DFT results

Formula; Symmetry; Case; Functional; Remark; E_surf [J m-2]
Ti3Zn2Ga; Cmmm, orthorhombic; (1 5 1) slab; DFT-PBEsol; -; 2.08
Ni2Rh; Immm, orthorhombic; (1 1 0) slab; DFT-r2SCAN; -; 2.03
Li2Er2B2TeO10; P21/c, monoclinic; (1 0 0) slab; DFT-r2SCAN; -; 0.74
PtZnGe; Pnma; (101) surface; DFT-r2SCAN; -; 0.68
AgCd2AlTe4; I-42m, tetragonal; (1 0 1) slab; DFT-r2SCAN; -; 0.33
Mg7Au2In; P4/mmm, tetragonal; (0 0 1) slab; r2SCAN+rVV10; -; 0.78
ScSe5; Cmcm, orthorhombic; (0 2 1) slab; DFT (LDA); -; 0.30
BaSr2Sn3O9; C2, monoclinic; (1 1 4) slab; r2SCAN+rVV10; -; 1.60
SrNi2P4; Fddd; (100) surface, no spin; DFT-r2SCAN; -; 0.86
Ti4AlC2; Cmcm; (001) surface; DFT-r2SCAN; -; 2.00
pseudowollastonite-type strontium metasilicate; -; (1 0 0) slab; DFT-r2SCAN; -; 0.88
Sc6Al2N; Fm-3m, cubic; (1 1 1) slab; DFT-r2SCAN; -; 1.29
sodium hexafluoroindate (Na3InF6); P21/c, monoclinic; (1 1 -1) slab; DFT-r2SCAN; -; 0.50
Nd3NSe3; Pnma, orthorhombic; (1 0 1) slab; DFT-r2SCAN; -; 0.50
chalcopyrite MgSnAs2; -; (1 0 1) slab; DFT-r2SCAN; -; 0.73
MgNi4O8; R-3m, rhombohedral; (02-21) slab; r2SCAN+U; -; 1.44
Li2SiSe3; Cmc21, orthorhombic; (0 1 0) slab; r2SCAN+D4; -; 0.37
In2V2O7; Fd-3m; (211) surface; DFT-r2SCAN; perhaps lowered by a distortion; 0.82
CuMg2InS4; I-42m, tetragonal; (2 1 1) slab; DFT-r2SCAN; -; 0.73
Nb10C7; C2/m, monoclinic; (1 5 1) slab; DFT-r2SCAN; -; 2.07
SrWN3; C2/m; (111) surface; DFT-r2SCAN; -; 0.82
indium monoselenide (InSe); I4/mmm, tetragonal; (1 1 0) slab; r2SCAN+rVV10; -; 0.39
barium metatantalate (BaTa2O6); Pbam, orthorhombic; (1 2 0) slab; DFT-r2SCAN; -; 0.98
MgIn2Ge2; P4/mbm, tetragonal; (1 0 0) slab; r2SCAN+rVV10; perhaps lowered by a distortion; 0.58